- gas-phase dissociative electron attachment e⁻ + VCp2 → VCp + Cp⁻: ωB97M-V//ωB97X-D3(BJ) (remark: not checked against measurements) thermodynamic threshold (T = 0 K) 3.34 eV
- Cl-covered Si(001)-2×1, with one C atom just under the site, reaction SiCl2(g) + Cl* → SiCl3* (insertion in a surface bond) at a surface Si atom, 2.36 nm² cell: HSE06-D3(BJ)//r2SCAN+rVV10 (remark: not checked against measurements) transition-state energy relative to the adsorbed state 0.26 eV, apparent barrier referenced to separated reactants -0.15 eV, Ea,rev 1.29 eV, overall reaction barrier, maximum energy rise from any state to a subsequent state 0.26 eV
- monoclinic HfO2 (space group P21/c), Te on O's site, charge 0, on the O site with 3 Hf at 2.04 to 2.14 Å, atom: Hf with 6 O at 2.02 to 2.38 Å and 1 Te at 2.58 Å, 2.6 Å from the defect: r²SCAN ground-state q_Bader(Hf) 2.44 e, Bader charge difference Δq of Hf (defective minus pristine crystal) -0.21 e
- one HCl molecule on a suspended pristine bilayer of hexagonal SiO₂: rev-vdW-DF2 on r2SCAN+rVV10 geometries (remark: r2SCAN+rVV10 missed its lab check on the few such cases measured; partly strain, at r2SCAN+rVV10's lattice constant) potential energy at the permeation saddle point relative to infinite gas–sheet separation 1.40 eV, ΔE‡ for passage through the sheet from the physisorption well 1.58 eV, maximum energy along the penetration path relative to the in-pore well 1.32 eV
- an extra Ru atom in silicon-rich hydrogenated amorphous silicon nitride (SiN:H) with 13% H, charge 0, mean over cells' lowest sites: r²SCAN (remark: not checked against measurements; the glass is a bond-switching model) solution energy relative to bulk Ru 0.48 eV, solution energy relative to a free Ru atom -5.79 eV
- thermal atomic layer deposition of molybdenum on Mo(110) from alternating pulses of MoO₂I₂ and AlH₃(N(CH₃)₃), doses: 10 Pa for 2 s then 100 Pa for 10 s, with 5 s purges: a mean-field microkinetic model on rev-vdW-DF2 (worse than guessing on published processes) (remark: this model missed its lab check; saturation is unsure, as dense layers rebuild the surface; the cycles deposit an excess of the co-reactant's metal, with solid Al2O3 favoured; the co-reactant alone keeps depositing its own metal) net Mo GPC at 100 °C 0.00 atoms/nm², net Mo GPC at 200 °C 0.00 atoms/nm², net Mo GPC at 300 °C 0.00 atoms/nm², net Mo GPC at 400 °C 0.00 atoms/nm²
- Xe + F dissociation channel of the isolated XeF molecule: B2GP-PLYP-D3(BJ)//ωB97X-D3(BJ) (remark: not checked against measurements) BDE at 0 K 0.12 eV
- wurtzite MgO with 2 Be for Mg in 16 formula units, single quasirandom supercell with P2/m symmetry at zero stress: r2SCAN+rVV10 (remark: not checked against measurements; the wurtzite cell's phonons weren't tested) shortest unit-cell edge 3.365 Å, intermediate lattice parameter 3.384 Å, max(a, b, c) 4.223 Å, formula-unit volume 20.79 Å³, greatest distance of any atom from its ideal site 0.85 Å
- gaseous SnH, name: tin monohydride: ωB97M-V//ωB97X-D3(BJ) (remark: not checked against measurements) ionisation energy (vertical) 7.27 eV, adiabatic ionization energy 7.27 eV, vertical electron affinity 1.06 eV, adiabatic electron affinity (EA_a) 1.08 eV, anion vertical detachment energy 1.08 eV
- bare Ru(0001) slab, Cl atom (bonded to Si) of intact adsorbed Si(nPr)Cl3, adsorption density 0.99 nm⁻²: PBEsol ΔSCF on r2SCAN+rVV10 geometries (remark: not checked against measurements; at best metastable, as a reacted form is lower; the hole is probably overscreened in this small cell; a charge-transfer final state, so the main line may lie higher) core-level Cl 2p3/2 binding-energy shift (relative to Cl bonded to Si in gaseous Si(nPr)Cl3, after adding the adsorbate-free surface's work function) -0.52 eV
- fluorinated monoclinic ZrO2(001), with 7.5 bridging F per nm², after adsorbing 0.9 HF per nm², 1.07 nm² cell: r2SCAN+rVV10 Q_Bader (mean, before modification) of surface O that ends up bonded to 1 added H -1.19 e, Q_Bader (mean, after modification) of surface O bonded to 1 added H -1.26 e, avg. O-Zr back bond length, surface before modification, intact bonds, surface O with 1 added H 1.951 Å, mean d(O–Zr) of intact back bonds, post-modification, surface O with 1 added H 2.120 Å
- Al₇BN₈ (space group Cm, no. 8), substitutional Si impurity at the Al site (SiAl), ordered alloy, 4-fold N-coordinated 4b site, mean host bond length 1.88 Å, pure-element chemical potentials: HSE (remark: a lower state may be missing; not checked against measurements) formation energy (EF = Eg/2) 0.02 eV, defect charge state q (EF at midgap) 1 e, defect formation energy ΔHD,q (q = +1, EF = EV) -2.51 eV
- an isolated pair of neutral V and Cu atoms, lowest electronic state found, spin-unrestricted: scalar-relativistic MP2 (remark: unlike r2SCAN's) net unpaired electron count at an internuclear distance of 0.5 Å 0.00
- gas-phase reaction Zn(OEt)2 → Zn(OH)(OEt) + C2H4: transition-state theory on CCSD(T)//PBE0-D3(BJ) (remark: not checked against measurements) log10 of the high-pressure-limit rate constant in s⁻¹ at 200 °C -14.4, log10 of the high-pressure-limit rate constant in s⁻¹ at 300 °C -9.4, log10 of the high-pressure-limit rate constant in s⁻¹ at 400 °C -5.9
- amorphous WO₃ with an OH density of 4.1 nm⁻², as a model of native W oxide, (cyclopentadienyl)tris(dimethylamido)hafnium adsorbed, 1.46 nm² supercell: r2SCAN+rVV10 (remark: not checked against measurements; one patch of a glass that a learned potential made) E_ads of the molecule (negative = bound) -1.79 eV
- Si₃N₄ (amorphous), reaction Si-N + H2S → Si-SH + H-N of one molecule with one Si-N bond, a single typical 1.65 Å bond between the attacked Si (bound to 4 N) and the leaving N (bound to 2 Si, bond angle 129°): r2SCAN+rVV10 (remark: a learned potential made the glass; other bonds change too; the attacked bond doesn't fully break) ΔE_ZPE for the reaction (starting from the free gas and the empty glass) 0.23 eV
- single adatom of Mo on the W(110) substrate capped with one pseudomorphic Ag layer: transition-state theory on RPBE with r2SCAN+rVV10's prefactor (remark: not checked against measurements; the clean slab's structure differs between functionals; the added element's arrangement is assumed) Γ_hop per path in the easiest direction at 25 °C 2.2e+09 s⁻¹, Γ_hop per path in the easiest direction at 100 °C 8.4e+09 s⁻¹, Γ_hop per path in the easiest direction at 250 °C 3.8e+10 s⁻¹
- vacancy-compensated Er-doped Pca2₁ ZrO₂, Er on 6.25% of cation sites and vacancies on 1.56% of O sites, Zr₃₀Er₂O₆₃ SQS (one configuration), (001) film, in-plane strain -2% biaxial, single domain, long axis labelled 1, polarization axis labelled 3 with its sense taken from the fluorite parent: GGA-PBEsol (remark: not checked against measurements; functionals disagree widely) piezoelectric charge constant d33,f of a clamped film, perpendicular to the film plane -2.04 pm/V
- the reaction COH* → OH* + C* on Si-terminated hexagonal MoSi2(10-11): r2SCAN+rVV10//rev-vdW-DF2 (remark: the same calculation in rev-vdW-DF2 missed its lab check) activation energy (Ea) relative to the adsorbed reactant state 0.68 eV
- GaP (space group F-43m, no. 216), (111) ISF, 2% biaxial compressive strain in the plane: r²SCAN (remark: not checked against measurements) planar fault energy 30.4 mJ/m²
- gas-phase reaction MoF4 + SiH4 → MoHF3 + SiH3F: r2SCAN-D4//PBE0-D3(BJ) (remark: not checked against measurements) reaction enthalpy at 298 K -37.7 kJ/mol
- initially bare α-Al2O3(0001), after replacing 0.7 O per nm² by 2 Cl each, 1.37 nm² cell: rev-vdW-DF2//r2SCAN+rVV10 change in the vacuum level from the unmodified surface, with potentials aligned deep in the slab 1.21 eV
- A-La₂O₃, substitutional C impurity at the O site (CO), at the 1a Wyckoff position with 6 La + 6 O neighbours, average distance 2.94 Å: HSE (remark: r2SCAN misplaces the host's 4f levels; an unsure finite-size correction; the host's gap may be too narrow) (+6/+4) CTL above the VBM 2.27 eV, (+6/+4) CTL below the CBM 3.00 eV
- gaseous TiCl3, name: titanium trichloride: ωB97M-V//ωB97X-D3(BJ) ionisation energy (vertical) 9.45 eV